Calculated properties

low-density amorphous InGaZnO₄ (5.24 g/cm³), Zn atom (neighbours O at 1.91, 1.94 and 1.95 Å; nearest metal Ga at 3.02 Å; 3.47 Å from the defect) at interstitial H (charge +1; as a hydroxyl; nearest metals Zn at 2.6 Å, Zn at 2.6 Å, In at 2.8 Å, In at 2.9 Å and Ga at 3.2 Å); LAK on r2SCAN geometries (remark: such values missed their lab check; a learned potential made the glass); quadrupole coupling C_Q of ⁶⁷Zn 47.4 MHz; field-gradient asymmetry η 0.39
zinc-blende GaP (space group F-43m), Zn on Ga's site, charge -1, no free-carrier scattering; HSE06 (partly with r2SCAN force constants) + T-matrix and Boltzmann transport (remark: the same calculation in r2SCAN missed its lab check on dopants that give free carriers; the defect's scattering is probably a little low); threshold defect concentration (lowering the lattice thermal conductivity at 300 K by 10%) 5.5e+19 cm⁻³; threshold defect concentration (lowering the lattice thermal conductivity at 300 K by 50%) 8.8e+20 cm⁻³
bare Rh(111), C atom (bonded to O and 2 C, and to Rh of the surface; C-O 1.37 Å, C-C 1.47 to 1.52 Å, C-surface Rh 2.12 Å) of intact adsorbed hexafluoroacetylacetone (enol), coverage 1.01 per nm²; r2SCAN ΔSCF on r2SCAN+rVV10 geometries (remark: not checked against measurements); core-level C 1s binding-energy shift (relative to C bonded to O and 2 C in gaseous Hhfac, 1.23, 1.43 and 1.54 Å from its heavy neighbours, after adding the adsorbate-free surface's work function) -3.99 eV; initial-state part of the C 1s shift (relative to C bonded to O and 2 C in gaseous Hhfac, 1.23, 1.43 and 1.54 Å from its heavy neighbours, after adding the adsorbate-free surface's work function) -0.78 eV; final-state (screening) part of the C 1s shift (relative to C bonded to O and 2 C in gaseous Hhfac, 1.23, 1.43 and 1.54 Å from its heavy neighbours, after adding the adsorbate-free surface's work function) -3.21 eV
atomic O adsorbed on amorphous Al2O3 with 7.2 F per nm², surface concentration 0.90E14 cm-2; r2SCAN+rVV10 (remark: one small patch, and a learned potential made the glass; the surface is metastable, as it has a lower form; a bond of the surface opens); deformation energy of the surface 1.50 eV; interaction energy of the deformed adsorbate and surface -3.66 eV; nonlocal dispersion term of the adsorption energy -0.09 eV; zero-point energy change on adsorption 0.09 eV; highest harmonic wavenumber of the adsorbate 943 cm-1
second transition state in the aqueous cleavage of the Si-Si bond of SiH2(OH)-SiH2PH2 (a cluster model of phosphorus-doped silicon) by HF2⁻, 3 further explicit waters, etchant at 1 mol/L, associative path; at this point: Si-Si breaks and H transfer; B3LYP-D4/C-PCM; Si-Si distance (bond to the leaving group) 3.111 Å; magnitude of the imaginary frequency 86 cm-1
N on O's site in amorphous In-Ga-Zn oxide (In:Ga:Zn = 3:1:1), at an O site originally bonded to In at 2.12 Å, In at 2.24 Å, In at 2.34 Å, In at 2.37 Å; HSE (remark: a learned potential made the glass; not checked against measurements, and a related check on crystals missed; a single hole may be bound too weakly; one site in one model; includes a lasting rearrangement of the glass); transition level below conduction band (+1/0) -0.03 eV; transition level above valence band (+1/0) 2.22 eV
cubic AlSb (aluminum antimonide) (space group F4̄3m), H_Sb defect; G0W0 from r2SCAN + r2SCAN+rVV10 relaxation energies (remark: spin-orbit coupling matters here, and is left out; a charge may not be stable; not converged with the cell's size; not checked against measurements); transition level above valence band (0/-1) 1.09 eV; transition level above valence band (-1/-2) 1.05 eV
oxidative attack of peracetic acid on the Si–Ge bond of Si(GeH₃)₂(OH)–GeH₃ (a cluster mimicking SiGe) in aqueous medium, 3 extra explicit H2O, [etchant] = 1 M, one-step oxidation, not the lowest path found; PBE0-D3(BJ)/SMD//B3LYP-D4 (remark: this method missed its lab check; ωB97M-V's barriers for Ge and SiGe are far above those from measured etch rates); Gibbs energy barrier at 25 °C (largest rise from the reactants or any minimum reached first) 88.8 kJ/mol
Al/F co-doped HfO₂ (antipolar o-phase, Pbca, 12.5% Al on cation sites, 6.25% F on anion sites), unstressed, disorder represented by a single Hf₂₈Al₄O₆₀F₄ quasirandom cell; DFT-LDA (remark: not checked against measurements); shortest edge of the pseudocubic cell 4.939 Å; middle edge of the pseudocubic cell 4.975 Å; longest edge of the pseudocubic cell 5.162 Å
amorphous MoSi2, melt-quenched; GGA-PBEsol (remark: a learned potential made the glass); density of states at the Fermi level 0.39 states/(eV atom); energy above the I4/mmm crystal 0.443 eV/atom
amorphous In-Ga-Zn-O (In:Ga:Zn = 1:3:2), H atom (neighbours Zn at 1.85 Å (which has 4 O); nearest O at 2.33 and 2.50 Å) with the most spin in its sphere at interstitial H (charge 0; as H on metal; nearest metals Zn at 1.9 Å, Zn at 2.5 Å, Ga at 2.5 Å, Zn at 2.7 Å and Ga at 3.0 Å); r²SCAN (remark: a learned potential made the glass; the structure isn't a minimum in HSE06; this form is never the stable one in HSE06); net s spin on the atom (in its PAW sphere) 0.284 electrons
H-covered Si(110) surface, apart from the reacting sites, reaction SiH4(g) → SiH3* + H* (dissociative adsorption) at two top atoms that surface each other across a trough (bare Si and bare Si), in-plane supercell area 1.25 nm²; r2SCAN+rVV10; zero-point correction to the activation barrier (from the adsorbed state) -0.05 eV; zero-point correction to the transition-state energy (relative to the separated reactants) -0.03 eV; zero-point correction to the adsorption energy before reaction 0.02 eV; zero-point correction to the reaction energy (from the separated reactants to the product) 0.06 eV